InAuSc (P6_3/mmc), 197Au Mössbauer spectrum; r2SCAN meta-GGA; ΔEQ(Au) -0.67 mm/s; gold electric field gradient (Vzz) -6.31 ×10²¹ V/m²; quadrupole asymmetry parameter for gold 0.00
AuNi4La2Ge3 (P-4m2), 197Au Mössbauer spectrum; r2SCAN meta-GGA; ΔEQ(Au) 1.63 mm/s; gold electric field gradient (Vzz) 15.4 ×10²¹ V/m²; quadrupole asymmetry parameter for gold 0.00
IrFeLa2Si4 (Amm2), 193Ir Mössbauer spectrum; r2SCAN meta-GGA; ΔEQ(Ir) 0.31 mm/s; iridium electric field gradient (Vzz) 1.84 ×10²¹ V/m²; quadrupole asymmetry parameter for iridium 0.71
VIrSe4 (Cm), 193Ir Mössbauer spectrum; r²SCAN+rVV10; ΔEQ(Ir) 1.53 mm/s; iridium electric field gradient (Vzz) 9.77 ×10²¹ V/m²; quadrupole asymmetry parameter for iridium 0.32
GaAu3Sr (P6_3/mmc), 197Au Mössbauer spectrum; r2SCAN meta-GGA; ΔEQ(Au) -2.83 mm/s; gold electric field gradient (Vzz) -26.4 ×10²¹ V/m²; quadrupole asymmetry parameter for gold 0.24
Zr3NiPtAuAl3 (P-6), 197Au Mössbauer spectrum; r2SCAN meta-GGA; ΔEQ(Au) -0.82 mm/s; gold electric field gradient (Vzz) -7.71 ×10²¹ V/m²; quadrupole asymmetry parameter for gold 0.00
CuPdIrLa2 (P4/nmm), 193Ir Mössbauer spectrum; r2SCAN meta-GGA; ΔEQ(Ir) 1.48 mm/s; iridium electric field gradient (Vzz) 9.59 ×10²¹ V/m²; quadrupole asymmetry parameter for iridium 0.00
GaAuU (P6_3/mmc), 197Au Mössbauer spectrum; r2SCAN meta-GGA; ΔEQ(Au) 0.31 mm/s; gold electric field gradient (Vzz) 2.92 ×10²¹ V/m²; quadrupole asymmetry parameter for gold 0.17
Sn4PdIr2 (R-3m), 193Ir Mössbauer spectrum; r2SCAN meta-GGA; ΔEQ(Ir) -2.73 mm/s; iridium electric field gradient (Vzz) -17.7 ×10²¹ V/m²; quadrupole asymmetry parameter for iridium 0.00
AuGe2SiP4 (Fmm2), 197Au Mössbauer spectrum; r2SCAN meta-GGA; ΔEQ(Au) -0.90 mm/s; gold electric field gradient (Vzz) -7.98 ×10²¹ V/m²; quadrupole asymmetry parameter for gold 0.63
AuAg3Sr2 (Cm), 197Au Mössbauer spectrum; r2SCAN meta-GGA; ΔEQ(Au) 1.74 mm/s; gold electric field gradient (Vzz) 16.2 ×10²¹ V/m²; quadrupole asymmetry parameter for gold 0.28
GaAuCaSr (Amm2), 197Au Mössbauer spectrum; r2SCAN meta-GGA; ΔEQ(Au) 3.63 mm/s; gold electric field gradient (Vzz) 33.2 ×10²¹ V/m²; quadrupole asymmetry parameter for gold 0.44
GaIr2Ni5 (Fmmm), 193Ir Mössbauer spectrum; r2SCAN meta-GGA; ΔEQ(Ir) -1.32 mm/s; iridium electric field gradient (Vzz) -8.04 ×10²¹ V/m²; quadrupole asymmetry parameter for iridium 0.64
IrY4Cl5 (C2/m), 193Ir Mössbauer spectrum; r²SCAN+rVV10; ΔEQ(Ir) 4.84 mm/s; iridium electric field gradient (Vzz) 31.2 ×10²¹ V/m²; quadrupole asymmetry parameter for iridium 0.17
BaIrZn2Ga (P4/mmm), 193Ir Mössbauer spectrum; r2SCAN meta-GGA; ΔEQ(Ir) 0.17 mm/s; iridium electric field gradient (Vzz) 1.13 ×10²¹ V/m²; quadrupole asymmetry parameter for iridium 0.00
InAuAg4 (C2/m), 197Au Mössbauer spectrum; r2SCAN meta-GGA; ΔEQ(Au) 0.47 mm/s; gold electric field gradient (Vzz) 4.29 ×10²¹ V/m²; quadrupole asymmetry parameter for gold 0.38